First-principles data

Within HSE06 hybrid DFT, tetragonal Cs$_{2}$InCl$_{5}$ in P4/mmm, No. 123 (remark: doubtful) is found to have a hole mass (harmonic mean over directions) of 1.899 m_e.
Within r2SCAN+D3(BJ), monoclinic ZrPt$_{2}$Se$_{6}$ in C2/m, No. 12 (+2.4% biaxial strain in (001), no Poisson relaxation) is found to have a hole mass (harmonic mean over directions) of 0.724 m_e, an energy relative to the unstrained cell of 8.444 meV/atom and a mean in-plane stress, positive in tension of 2.408 GPa.
cubic Pb$_{2}$AlNbO$_{6}$ in Fm-3m, No. 225 (uniaxial [110] strain of +2.4%, laterally clamped) was studied in DFT (PBEsol), where its hole mass (harmonic mean over directions) equals 0.417 m_e, its energy relative to the unstrained cell equals 6.087 meV/atom and its uniaxial stress, positive in tension equals 7.100 GPa.
CaF2 in Fm-3m was studied in r2SCAN meta-GGA, where its hole mass (harmonic mean over directions) equals 2.001 m_e.
monoclinic Ba$_{5}$N$_{2}$SeS in Cm, No. 8 was studied in DFT (PBEsol) (remark: doubtful: two programs disagree under PBEsol), where its hole mass (harmonic mean over directions) equals 2.988 m_e.
orthorhombic lanthanum lutetium oxide (-3.6% biaxial strain in (100), no Poisson relaxation) was studied in DFT (PBEsol), where its hole mass (harmonic mean over directions) equals 1.112 m_e, its energy relative to the unstrained cell equals 45.20 meV/atom and its mean in-plane stress, positive in tension equals -14.43 GPa.
tetragonal FePb$_{2}$TaO$_{6}$ in I4/m, No. 87 was studied in r2SCAN meta-GGA (remark: not the ground state; doubtful), where its hole mass (harmonic mean over directions) equals 0.748 m_e.
Within r2SCAN+D3(BJ), C4Cl6Ge2O4Ru in P21/c (at 1 GPa) (remark: doubtful) is found to have a hole mass (harmonic mean over directions) of 3.646 m_e.
tetragonal Cu$_{2}$BiAlSe$_{4}$ in I-42m, No. 121 (lattice parameters set to Cu$_{2}$TlAlSe$_{4}$ values) was studied in r2SCAN meta-GGA, where its hole mass (harmonic mean over directions) equals 0.504 m_e.
Within DFT (PBEsol), trigonal Rb$_{2}$PuCl$_{6}$ in P-3m1, No. 164 (remark: doubtful) is found to have a hole mass (harmonic mean over directions) of 4.914 m_e.
monoclinic Ge$_{6}$S$_{3}$Se$_{2}$Te in Cm, No. 8 ((001)-plane biaxial strain: +2.4%) was studied in DFT (PBEsol) (remark: doubtful: the gap is so narrow that the bands may be inverted), where its hole mass (harmonic mean over directions) equals 0.188 m_e.
H4MnNBr3 in P63 was studied in r2SCAN meta-GGA (remark: not the ground state; doubtful), where its hole mass (harmonic mean over directions) equals 2.111 m_e.
orthorhombic BeCd$_{3}$TeS$_{3}$ in Amm2, No. 38 was studied in DFT (PBEsol), where its hole mass (harmonic mean over directions) equals 0.280 m_e, its shear modulus (Hill average) equals 21.05 GPa, its Young's modulus (Hill average) equals 56.59 GPa, its median energy of the optical transitions equals 5.212 eV and its Poisson's ratio (Hill average) equals 0.344.
monoclinic C$_{7}$H$_{4}$I$_{2}$Se in P2$_{1}$/m, No. 11 (lattice parameters set to C$_{7}$H$_{4}$Br$_{2}$Se values) was studied in r2SCAN+D3(BJ) (remark: doubtful), where its hole mass (harmonic mean over directions) equals 1.188 m_e.
tetragonal cadmium aluminum selenide in I-4, No. 82 (lattice parameters set to CdAl$_{2}$S$_{4}$ values) was studied in r2SCAN meta-GGA, where its hole mass (harmonic mean over directions) equals 0.399 m_e.
Within r2SCAN meta-GGA, tetragonal RbMg$_{4}$Bi$_{3}$ in P4/mmm, No. 123 is found to have a hole mass (harmonic mean over directions) of 0.462 m_e.